DFT results

Calculations on an unsupported 6-cation-layer ZrO<sub>2</sub> (100) slab cleaved from the monoclinic P21/c phase (after adsorption of 1 NH<sub>3</sub> per 28 Å² on each of the two surfaces) with HSE06 on r²SCAN+rVV10 geometries (remark: not checked against measurements) yield a surface energy (mean of both faces, relative to the crystal and free NH3 at 0 K) of 0.9 J/m2, an energy relative to the bulk monoclinic (P21/c) phase and free NH3 at 0 K of 248.3 meV per cation and an energy change from the bare film (per NH3 taken up, negative if favorable) of -1.318 eV.

With r²SCAN+rVV10, we obtain for La-doped layered hexagonal Al<sub>0.67</sub>Sc<sub>0.33</sub>N (8.33% of cation sites, layers held flat) (in-plane lattice fixed to that of wurtzite (0001) at 0% biaxial strain, one Al<sub>28</sub>Sc<sub>16</sub>La<sub>4</sub>N<sub>48</sub> special quasirandom structure) (remark: not checked against measurements) a lattice constant a of 3.329 Å and a lattice constant c of 4.693 Å.

Calculations on the reaction O-H* + SiMe3(NMe2) → O-SiMe3* + HNMe2 (SiMe3(NMe2) = (dimethylamino)trimethylsilane) on amorphous Ta<sub>2</sub>O<sub>5</sub> surface bearing 4.7 OH groups per nm² (1.27 nm² supercell) with ωB97M-V//r²SCAN+rVV10 (remark: not checked against measurements; one patch of a glass that a learned potential made; the slab has a lower form) yield a reaction energy (from the separated reactants to the adsorbed products) of -1.64 eV, a reaction energy (from the separated reactants to the separated products) of -1.14 eV and a desorption energy of the gaseous product of 0.51 eV.

With r²SCAN+rVV10, we obtain for m-ZrO<sub>2</sub> (space group P21/c) with substitutional Y at 12.5% and Ti at 6.25% of cation sites plus charge-compensating vacancies at 3.12% of O sites (unstressed, disorder represented by a single Zr<sub>26</sub>Y<sub>4</sub>Ti<sub>2</sub>O<sub>62</sub> quasirandom cell) a monoclinic angle of 99.1 degrees and a volume per cation site of 35.32 Å³.

Calculations on the gas-phase dissociation AsMe2(SMe)⁺ → AsMe2⁺ + SMe with ωB97M-V//ωB97X-D3(BJ) (remark: not checked against measurements) yield a dissociation energy at 0 K of 2.42 eV.

With ωB97X-D3(BJ), we obtain for the transition state of the gas-phase reaction Hf(N(CH3)2)3Cp + SiH3OH → Hf(N(CH3)2)2(OSiH3)Cp + HN(CH3)2 (singlet path; second reactant: a molecular model of a lone silanol, in its smallest model; surface modeled: silica) a H-N distance (forming bond) of 1.68 Å and a H-N Mayer bond order (forming bond) of 0.11.

With r²SCAN, we obtain for Bi on Ga's site in alpha-Ga2O3 (space group R-3c) a Bader charge of the Bi atom (defect charge +2) of 2.63 e, a Bader charge of the Bi atom (defect charge +1) of 2.25 e and a Bader charge of the Bi atom (defect charge 0) of 1.99 e.

With r²SCAN + a Boltzmann size-effect model, we obtain for the Y-Au compound YAu<sub>2</sub> (space group I4/mmm) ((001) single crystal, transport along [100], fully diffuse surface scattering (p = 0)) (remark: not checked against measurements; its bulk resistivity comes from a calculation that missed its lab check) a thin-film resistivity at 295 K (5 nm thick) of 23.9 μΩ cm, a thin-film resistivity at 295 K (10 nm thick) of 18.5 μΩ cm and a thin-film resistivity at 295 K (20 nm thick) of 15.4 μΩ cm.

With r²SCAN, we obtain for amorphous indium gallium zinc oxide (In:Ga:Zn = 3:1:2 in atomic ratio) with interstitial fluorine (charge state -1, F⁻ ion bound to one Zn at 2.06 Å and one In at 2.11 Å) (remark: a learned potential made the glass) a highest harmonic wavenumber of the defect's atoms, with the host held of 367 cm-1 and a Bader charge of that F of -0.79 e.

Calculations on atomic C adsorbed on Mo/N-terminated β-Mo2N(001) with r²SCAN+rVV10//rev-vdW-DF2 (remark: the same calculation in rev-vdW-DF2 missed its lab check) yield a formation energy (against CH4(g) and H2(g)) of 0.73 eV.

Calculations on Mg/Si co-substituted wurtzite GaN with cation-site fractions of 12.5% Mg and 12.5% Si (unstressed, disorder represented by a single Ga<sub>36</sub>Mg<sub>6</sub>Si<sub>6</sub>N<sub>48</sub> quasirandom cell) with r²SCAN+rVV10 (remark: not checked against measurements) yield a lattice constant a of 3.168 Å and a lattice constant c of 5.141 Å.

Calculations on V_O in amorphous In-Ga-O (In:Ga = 1:2 at. ratio) (mean over samples, Fermi level at the conduction band minimum, against ½O<sub>2</sub>) with HISS (remark: a learned potential made the glass; not checked against measurements) yield a lowest formation energy plus long-range migration barrier (charge +2) of 4.94 eV.